r²SCAN+rVV10 run on S4SnW [No. 8], isolated sheet, 2-layer-thick film finished: density of states within about 0.2 eV of the Fermi level = 0.260 states/eV per atom
DFT-PBEsol run on Fe3Ga2 [R-3m], (10-11) surface, 13.5 Å film finished: density of states within about 0.2 eV of the Fermi level = 0.751 states/eV per atom, spin polarisation near the Fermi level = -28.49 %, largest spin moment on one atom = 2.668 μB
hybrid DFT (HSE06) run on Ba2MgSr8 [No. 12], (100)-oriented surface, 8.3-Å-thick slab finished: density of states within about 0.2 eV of the Fermi level = 1.180 states/eV per atom
DFT (r2SCAN) run on SnAs, (110) film, about 12 Å thick finished: density of states within about 0.2 eV of the Fermi level = 0.386 states/eV per atom
DFT (r2SCAN) run on Co2Ni2Pt, (10-11)-oriented film, ~9 Å thick, indexed on the ordered crystal's axes finished: density of states within about 0.2 eV of the Fermi level = 0.930 states/eV per atom, spin polarisation near the Fermi level = -65.91 %, largest spin moment on one atom = 2.113 μB
HISS run on Nb3Ti4 [No. 139], (110)-oriented surface, 6.9-Å-thick slab finished: density of states within about 0.2 eV of the Fermi level = 1.088 states/eV per atom
HSEsol run on Ir8V [No. 139], (100)-oriented surface, 8.1-Å-thick slab finished: density of states within about 0.2 eV of the Fermi level = 0.672 states/eV per atom
r²SCAN+D3(BJ)-ATM run on Ba2GaPt [No. 160], (11-20)-oriented surface, 9.0-Å-thick slab finished: density of states within about 0.2 eV of the Fermi level = 0.763 states/eV per atom
DFT-PBEsol run on AgF4Mg [No. 14], (001)-oriented surface, 13.5-Å-thick slab finished: density of states within about 0.2 eV of the Fermi level = 0.543 states/eV per atom
vdW-DF-cx run on Co2Cu5 [No. 139] finished: density of states within about 0.2 eV of the Fermi level = 0.676 states/eV per atom, spin polarisation near the Fermi level = -52.52 %, largest spin moment on one atom = 1.483 μB
optB86b-vdW run on Cu8Ir [No. 139], (100)-oriented surface, 7.6-Å-thick slab finished: density of states within about 0.2 eV of the Fermi level = 0.476 states/eV per atom
DFT-PBEsol run on BaGa2IrPt [No. 129], (100)-oriented surface, 4.4-Å-thick slab finished: density of states within about 0.2 eV of the Fermi level = 0.592 states/eV per atom
DFT-PBEsol run on CaMg5Ga2 [Immm], (010) surface, 12.6 Å film (remark: doubtful) finished: density of states within about 0.2 eV of the Fermi level = 0.433 states/eV per atom
r²SCAN+SOC run on AlAu2Zr [No. 225], (110)-oriented surface, 7.0-Å-thick slab finished: density of states within about 0.2 eV of the Fermi level = 0.692 states/eV per atom
DFT-PBEsol run on CrIr3 [P63/mmc], (0001) surface, 6.4 Å film finished: density of states within about 0.2 eV of the Fermi level = 0.890 states/eV per atom, spin polarisation near the Fermi level = 12.83 %, largest spin moment on one atom = 0.439 μB
hybrid DFT (HSE06) run on GePd3 [No. 62], (010)-oriented surface, 11.6-Å-thick slab finished: density of states within about 0.2 eV of the Fermi level = 0.357 states/eV per atom
LDA (VWN) run on Al2CuNiRu [No. 107] finished: density of states within about 0.2 eV of the Fermi level = 0.437 states/eV per atom
DFT (r2SCAN) run on Al2CoFe [No. 225], (110)-oriented surface, 8.0-Å-thick slab finished: density of states within about 0.2 eV of the Fermi level = 0.658 states/eV per atom, spin polarisation near the Fermi level = -49.24 %, largest spin moment on one atom = 2.611 μB
WC run on YZn2Zr, (110)-oriented film, slab thickness of about 7 Å, indexed in the ordered cell, Y atoms nearest the surface replaced with La finished: density of states within about 0.2 eV of the Fermi level = 1.130 states/eV per atom
DFT (r2SCAN) run on BaFeCoP2 [I-4m2], (100) surface, 7.4 Å film (remark: doubtful) finished: density of states within about 0.2 eV of the Fermi level = 0.389 states/eV per atom, spin polarisation near the Fermi level = -19.59 %, largest spin moment on one atom = 2.396 μB
DFT (r2SCAN) run on AgPd [No. 187], (11-20)-oriented surface, 4.2-Å-thick slab finished: density of states within about 0.2 eV of the Fermi level = 0.767 states/eV per atom
BEEF-vdW run on Al4NiZn [No. 141], (110)-oriented surface, 6.1-Å-thick slab finished: density of states within about 0.2 eV of the Fermi level = 0.462 states/eV per atom
hybrid DFT (HSE06) run on AlAu2BaGa [No. 119] finished: density of states within about 0.2 eV of the Fermi level = 0.456 states/eV per atom
DFT (r2SCAN) run on In2PtSc [No. 139], (100)-oriented surface, 6.7-Å-thick slab (remark: doubtful) finished: density of states within about 0.2 eV of the Fermi level = 0.712 states/eV per atom